Calculated properties

Sr2IrN2 (I4/mmm), (001) surface, 18.6 Å film by r²SCAN => mean distance to the nearest neighbour 2.168 Å, distance between the film's outermost nuclei 16.22 Å, shortest distance between two atoms 1.840 Å
SrTeH6 (C2/m) by r²SCAN (remark: doubtful) => electron effective mass 0.30 electron masses